O₂S₃Sb₂Sr₂ in C2/m, biaxial ε∥ = -2.4%, (001) plane by DFT (r2SCAN) -> ⟨ε∞⟩ 7.925, mean long-wavelength refractive index 2.815
GeSbSe₃ in R3̄ by HSE06+D3(BJ) -> theoretical VBM–CBM gap 0.4 eV